Crystal	Space group	Case	Theory	N(E) within ~0.4 eV of EF [states/eV per atom]	Spin polarization ratio near the Fermi energy [%]	net μ_spin per cell [μB]	Maximum spin magnetic moment on a single atom [μB]
Fe3Al	Fm-3m	neutral H interstitial, 32-atom cell	GGA-PBEsol	0.970	-18.03	45.5	2.405